First-principles data

| formula | space group | system | functional | DOS within ~0.2 eV of E$_F$ [states/eV per atom] |
|---|---|---|---|---|
| GaGe$_2$SbSe$_5$ | #156 | lattice parameters set to ScGe$_2$SbSe$_5$ values | r²SCAN | 0.234 |